Computed values

r²SCAN gives Rb3NbSeTe3 [R3m] (biaxially strained by +2.4% in the (0001) plane, cell otherwise fixed) an average nearest-neighbor distance ⟨d_NN⟩ of 2.875 angstrom, a shortest Se–X distance (X in the first shell) of 2.371 angstrom and a first-shell Se bond distance (max.) of 2.371 angstrom.
r²SCAN gives ZnPtAs [F-43m] (on the lattice of MgPtAs) an average nearest-neighbor distance ⟨d_NN⟩ of 2.624 angstrom and a ⟨d⟩ from the Zn site to its 4 NNs of 2.624 angstrom.
HSE gives Cu2HgSiSeS2Te [Cm] (uniaxial strain ∥ [100]: -1.5%, transverse dimensions constant) an average nearest-neighbor distance ⟨d_NN⟩ of 2.308 angstrom, a shortest Se–X distance (X in the first shell) of 2.287 angstrom and a first-shell Se bond distance (max.) of 2.599 angstrom.
HSE gives lead(IV) sulfide [Fd-3m] (keeping the SnS2 lattice) an average nearest-neighbor distance ⟨d_NN⟩ of 2.625 angstrom and a ⟨d⟩ from the Pb site to its 6 NNs of 2.625 angstrom.
r²SCAN predicts that MgBeGe2As4 [I-4] (keeping the MgBeSn2As4 lattice) has an average nearest-neighbor distance ⟨d_NN⟩ of 2.467 angstrom and a ⟨d⟩ from the Ge site to its 4 NNs of 2.531 angstrom.
r2SCAN+rVV10 predicts that Zn4Se3Te [Pmm2] (+5.4% shear deformation between [100] and [001]) has an average nearest-neighbor distance ⟨d_NN⟩ of 2.525 angstrom, a shortest Te–X distance (X in the first shell) of 2.653 angstrom and a first-shell Te bond distance (max.) of 2.685 angstrom.
r²SCAN gives Sr2STe [R-3m] (keeping the Ca2STe lattice) an average nearest-neighbor distance ⟨d_NN⟩ of 2.975 angstrom and a ⟨d⟩ from the Sr site to its 6 NNs of 3.027 angstrom.
HSE gives magnesium boron nitride [P6_3/mmc] (biaxially strained by +1% in the (11-20) plane, cell otherwise fixed) an average nearest-neighbor distance ⟨d_NN⟩ of 1.747 angstrom, a shortest Mg–X distance (X in the first shell) of 2.048 angstrom and a first-shell Mg bond distance (max.) of 2.152 angstrom.
HSE gives In4AlPAs4 [Imm2] (uniaxial strain ∥ [100]: +3%, transverse dimensions constant) an average nearest-neighbor distance ⟨d_NN⟩ of 2.589 angstrom, a shortest As–X distance (X in the first shell) of 2.509 angstrom and a first-shell As bond distance (max.) of 2.670 angstrom.
r²SCAN gives Ag2CuIn intermetallic [I4/mmm] (keeping the Pd2CuIn lattice) an average nearest-neighbor distance ⟨d_NN⟩ of 2.737 angstrom and a ⟨d⟩ from the Ag site to its 12 NNs of 2.790 angstrom.
r²SCAN gives Ca3PBrI2 [Pm] (keeping the Cd3PBrI2 lattice) an average nearest-neighbor distance ⟨d_NN⟩ of 2.746 angstrom and an average distance from the Ca site to its first coordination shell of 2.807 angstrom.
r²SCAN predicts that Ca3SSe2 [P-3m1] (on the lattice of Sr3SSe2) has an average nearest-neighbor distance ⟨d_NN⟩ of 3.090 angstrom and a ⟨d⟩ from the Ca site to its 6 NNs of 3.101 angstrom.